Task: estimate the r2SCAN+rVV10 result for the reaction O-Hf(NEtMe)3* + Me2NNH2 → O-Hf(NEtMe)2(NHNMe2)* + HNEtMe (co-reactant's ligand exchange; following O-H* + Hf(NEtMe)4 → O-Hf(NEtMe)3* + HNEtMe; the grafted Hf is bonded to one O and one OH of the surface) on α-cristobalite SiO2(101) with 4.9 single silanols per nm² (1.63 nm² cell) (remark: not checked against measurements).
Answer: adsorption energy before reaction (negative if bound) -1.08 eV, reaction energy (from the separated reactants to the separated products) -0.14 eV, reaction energy (from the separated reactants to the separated products, at the best site found) -0.42 eV, reaction energy (from the separated reactants to the adsorbed products, before desorption) -0.37 eV and desorption energy of the gaseous product 0.22 eV

Q: What does r2SCAN+rVV10 give for the reaction Si(SiH3)4(g) → Si(SiH3)3* + SiH3* (dissociative adsorption) at two neighbouring rebonded atoms at a step's foot (bare Si and bare Si) on otherwise H-covered Si(001)-(2×1) with SB steps (rebonded) (slab model with a 4.73 nm² lateral cell) (remark: not checked against measurements)?
A: The adsorption energy before reaction (negative if bound) is -0.65 eV and the reaction energy (from the separated reactants to the product) is -2.84 eV.